Ce2O6PdZn [R-3]
functional: LDA (VWN)
net magnetic moment μ: 0.19 Bohr magnetons per atom

AlMnTe [F-43m], lattice parameters set to MnRhTe values
functional: LDA+SOC
net magnetic moment μ: 0.92 Bohr magnetons per atom

CoNiSi2Zr [I-4m2], +1% [001] uniaxial strain
functional: PBEsol
net magnetic moment μ: 0.03 Bohr magnetons per atom

CdCrF6In [P312], lattice parameters set to MoCdInF6 values
functional: HSE06
net magnetic moment μ: 0.33 Bohr magnetons per atom

As4Ba2CoIr3 [C222]
functional: BLYP
net magnetic moment μ: 0.07 Bohr magnetons per atom

CoCu2 [P-62m]
functional: HSE06
net magnetic moment μ: 0.68 Bohr magnetons per atom

half-Heusler BiDyPt
functional: HSE06
net magnetic moment μ: 1.67 Bohr magnetons per atom

CrFe5Pd4 [Cmmm]
functional: r2SCAN
remark: doubtful
net magnetic moment μ: 1.24 Bohr magnetons per atom

CoCu10Pt [C2/m]
functional: vdW-DF-cx
net magnetic moment μ: 0.10 Bohr magnetons per atom

L10 MnPt
functional: HSE06
net magnetic moment μ: 0.00 Bohr magnetons per atom

MgTe4V2 [C2/m]
functional: HSE06
net magnetic moment μ: 0.57 Bohr magnetons per atom

Cu3Ni2Pt [P3m1]
functional: PBEsol
net magnetic moment μ: 0.14 Bohr magnetons per atom